DFT results

We ran a mean-field microkinetic model on rev-vdW-DF2 (worse than guessing on published processes) on thermal ALD of Rh on Rh(111) from Rh(CH2CHCHCH2)Cp, then N2O (doses: 10 Pa for 2 s then 100 Pa for 10 s, with 5 s purges) (remark: this model missed its lab check; the precursor already loosens a ligand as it lands; the model has no sink for the precursor's carbon, so any that stays limits growth; no growth of Rh, with solid C favoured; that may be false, as this functional puts deposition too far uphill) and found that its net Rh growth per cycle at 100 °C is 0.00 atoms/nm².

When thermal ALD of RhSi on Si-terminated MnP-type RhSi(011) (axes b < a < c) from [RhCl(CO)2]2, then SiH4, then H2 (doses: 10 Pa for 2 s then 100 Pa for 10 s then 100 Pa for 10 s, with 5 s purges) is calculated with a mean-field microkinetic model on RPBE//rev-vdW-DF2 (worse than guessing on published processes) (remark: this model missed its lab check; growth from the precursor alone may be false; the model has no sink for the precursor's carbon, so any that stays limits growth; some by-products' volatility is assumed; saturation is unsure, as dense layers rebuild the surface; self-limited growth; the amount may depend on the film's assumed reach), the net Rh growth per cycle at 200 °C is 9.7 atoms/nm², the net Si growth per cycle at 200 °C is 9.9 atoms/nm², the net Rh growth per cycle at 300 °C is 20 atoms/nm², the net Si growth per cycle at 300 °C is 27 atoms/nm², the net Rh growth per cycle at 400 °C is 22 atoms/nm² and the net Si growth per cycle at 400 °C is 30 atoms/nm².